Calculated properties

HSE06 hybrid DFT predicts that Cd on Ga's site next to Zn on Ga's site in wurtzite GaN (P63mc) (charge 0, spin 1, about C1 symmetry, nucleus: Ga with 4 N at 1.93 to 1.95 Å, 1.93 Å from the atom with the most spin, mean of 2 alike) (remark: the isotropic part lacks core polarization) has a ⁶⁹Ga isotropic hyperfine coupling of -44.5 MHz and an axial hyperfine coupling constant b of ⁶⁹Ga (with A∥ = a + 2b) of -0.79 MHz.

r2SCAN on r2SCAN+rVV10 geometries predicts that a surface Cu atom (bonded to 9 Cu, and to N of the adsorbate; 0.2 Å above the adsorbate-free surface's top heavy atom) beside intact adsorbed tBuNH2 on clean Cu(111) surface (at a coverage of 1.14/nm²) has a Bader effective charge of copper in the ground state of 0.17 e and a Cu Bader charge (core-hole state, incl. hole charge) of 0.67 e.

r2SCAN meta-GGA gives a substitutional copper impurity at the zinc site adjacent to a substitutional sulfur impurity at the oxygen site in ZnO (charge +2, C1 symmetry, local vibrational mode: the 3rd highest of 3 found about its light atoms, mostly of atoms other than the defect's S, in a phonon gap) (remark: its lab check passed, but had no case like this) a harm. freq. of 288 cm⁻¹, an ω$_{harm}$ (³²S → ³⁴S at the defect S atom) of 287 cm⁻¹ and a harmonic vibrational frequency with ¹⁸O substituted for ¹⁶O at an O site 1.66 Å from the defect S atom of 279 cm⁻¹.

RPBE on r2SCAN geometries gives iron diffusion by exchange with a vacancy in TaSi$_2$ (#180) (on the Ta sublattice, in a pair with one Ta vacancy) (remark: the same calculation in r2SCAN missed its lab check; an upper bound; a lower path may be missing) an extrinsic diffusion activation energy (fixed vacancy concentration) of 4.96 eV.

r2SCAN molecular dynamics predicts that the Te primary knock-on atom (PKA) in Sb$_2$Te$_3$ (tetradymite-type (R-3m), 3-fold Sb coordination of the PKA, 140 atoms, 0 K, r2SCAN+rVV10 lattice constants, PKA launched ~3° from the reversed direction of one bond, 86° from the nearest PKA→neighbour bond vector, polar angle 122° from c, passing 1.2 Å from the Te atom 3.7 Å along its path) (remark: not checked against measurements) has a TDE for any surviving defect of 11.4 eV and a TDE for Frenkel pair production (PKA or any other atom) of 11.4 eV.

r2SCAN+rVV10 predicts that a gain peak (mostly the Si-H stretch of SiH bonded to C and two Si) in the infrared difference spectrum (after less before, reacting groups only, field normal to the surface, 20 cm-1 line width) of the step SiH4(g) → SiH3* + H* (at the two atoms of one dimer (bare Si and bare C)) on silicon (001) (clean, 2x1 reconstruction) (cell area 2.4 nm²) (remark: not checked against measurements; the structure has an imaginary mode, so may not be a minimum; the product may have lower forms) has an IR intensity gained per cell (single-line equivalent at equal height) of 10 km/mol.

B3LYP-D4/C-PCM gives the intermediate in the aqueous oxidation of the Si-Si bond of SiH(OSiH3)2-SiH3 (a cluster model of silicon's native oxide) by ClO⁻ (3 further explicit waters, etchant at 1 mol/L, multistep oxidation; at this point: adduct) a length of the Si–Si bond to the leaving group of 2.377 Å.

r2SCAN molecular dynamics predicts that one impact of a neutral 25 eV Ar atom on clean TiN(100) surface (along the surface normal, projectile path 0.63 Å from N at the top and 1.49 Å from Ti 0.2 Å down from the top, 0 K slab, depths from the highest atom of the host, negative above it) (remark: one trajectory, not a mean) has a substrate kinetic energy E$_k$ at 205.8 fs of 9.42 eV and a substrate kinetic energy E$_k$ at 415.4 fs of 4.88 eV.